Compound	Space group	System	Theory	Result	expt.
GeO2	Pbcn	-	r²SCAN	calculated density 6.29 g/cm^3; energy relative to competing phases 26 meV/atom; atomisation energy per atom 4.98 eV atom⁻¹	GeO2 (phase not stated): cohesive energy 5.01 eV per atom (heats of formation); GeO2 (rutile, P42/mnm): density 6.2777 g/cm³ (298 K, X-ray density)
GaAl2P3	Cmc2_1	-	r²SCAN	calculated density 2.93 g/cm^3; energy relative to competing phases 10 meV/atom; atomisation energy per atom 4.03 eV atom⁻¹	-
Ta3Au4	P4/nmm	-	r²SCAN	calculated density 17.97 g/cm^3; energy relative to competing phases 13 meV/atom; atomisation energy per atom 5.48 eV atom⁻¹; density of states at the Fermi level 0.41 per eV per atom	-
Ba2Sc12Pd10CuSb12S2	Pmm2	-	r²SCAN	calculated density 6.53 g/cm^3; energy relative to competing phases 65 meV/atom; atomisation energy per atom 4.61 eV atom⁻¹	-
Ba4Hf3O8(O2)2	C2/c	-	r2SCAN+rVV10	calculated density 7.49 g/cm^3; energy relative to competing phases 59 meV/atom; atomisation energy per atom 6.55 eV atom⁻¹	-
TmTa2Pt15Sn2	I4/mmm	-	r²SCAN	calculated density 19.02 g/cm^3; energy relative to competing phases 6 meV/atom; density of states at the Fermi level 0.17 per eV per atom	-
CuMg4O5	P2_1/m	-	r2SCAN+U	calculated density 4.24 g/cm^3; energy relative to competing phases 18 meV/atom	-
RbBiS2	R-3m	-	r2SCAN+rVV10	calculated density 5.25 g/cm^3; energy relative to competing phases -54 meV/atom; atomisation energy per atom 3.32 eV atom⁻¹	-
TiVO4	Pmm2	-	r2SCAN+rVV10	calculated density 4.12 g/cm^3; energy relative to competing phases 89 meV/atom; atomisation energy per atom 6.48 eV atom⁻¹; density of states at the Fermi level 0.21 per eV per atom	-
NaY7C4	P-6m2	-	r²SCAN	calculated density 4.08 g/cm^3; energy relative to competing phases 54 meV/atom; atomisation energy per atom 5.37 eV atom⁻¹; density of states at the Fermi level 0.32 per eV per atom	-
BiAlWO6	P3	-	r²SCAN	calculated density 7.60 g/cm^3; energy relative to competing phases 31 meV/atom; atomisation energy per atom 5.76 eV atom⁻¹	-
Bi2Nb4O13	Cmc2_1	-	r2SCAN+rVV10	calculated density 7.01 g/cm^3; energy relative to competing phases 48 meV/atom; atomisation energy per atom 6.13 eV atom⁻¹	-
Pt2FeGa	I4/mmm	-	r²SCAN	calculated density 15.03 g/cm^3; energy relative to competing phases 56 meV/atom; atomisation energy per atom 5.18 eV atom⁻¹; density of states at the Fermi level 0.32 per eV per atom	-
Nd5B4C4Se2S3	Cmce	-	r2SCAN+rVV10	calculated density 5.88 g/cm^3; density of states at the Fermi level 0.073 per eV per atom	-
HfZr3Pd2	P4mm	-	r²SCAN	calculated density 9.29 g/cm^3; energy relative to competing phases 0 meV/atom; atomisation energy per atom 5.77 eV atom⁻¹; density of states at the Fermi level 0.60 per eV per atom	-
YAlI6	Fdd2	-	r2SCAN+rVV10	calculated density 4.66 g/cm^3; energy relative to competing phases 39 meV/atom; atomisation energy per atom 3.24 eV atom⁻¹	-
TaWSi4	P4/mmm	-	r²SCAN	calculated density 9.48 g/cm^3; energy relative to competing phases 39 meV/atom; atomisation energy per atom 6.11 eV atom⁻¹; density of states at the Fermi level 0.18 per eV per atom	-
Ir4GaB3	Pmmm	no spin	r²SCAN	calculated density 14.91 g/cm^3; atomisation energy per atom 6.37 eV atom⁻¹; density of states at the Fermi level 0.273 per eV per atom	-
La3MgO	Pm-3m	-	r2SCAN+rVV10	calculated density 5.72 g/cm^3; energy relative to competing phases -32 meV/atom; atomisation energy per atom 4.80 eV atom⁻¹; density of states at the Fermi level 0.70 per eV per atom	-
strontium pyrotantalate	P2_1/c	-	r²SCAN	calculated density 7.02 g/cm^3; energy relative to competing phases -12 meV/atom; atomisation energy per atom 6.91 eV atom⁻¹	-
NaReO3	P2_1/m	-	r²SCAN	calculated density 7.78 g/cm^3; energy relative to competing phases 33 meV/atom; atomisation energy per atom 5.27 eV atom⁻¹; density of states at the Fermi level 0.20 per eV per atom	-
Mn4AlSi3N8	P-4	-	r²SCAN	calculated density 4.32 g/cm^3; atomisation energy per atom 5.31 eV atom⁻¹; density of states at the Fermi level 0.311 per eV per atom	-
Li3IrPd4Cd4In4	Fm-3m	-	rev-vdW-DF2	calculated density 9.32 g/cm^3; energy relative to competing phases 17 meV/atom; density of states at the Fermi level 0.33 per eV per atom	-
Pd4AgZnI	P4/mmm	-	r²SCAN	calculated density 9.56 g/cm^3; atomisation energy per atom 3.24 eV atom⁻¹; density of states at the Fermi level 0.627 per eV per atom	-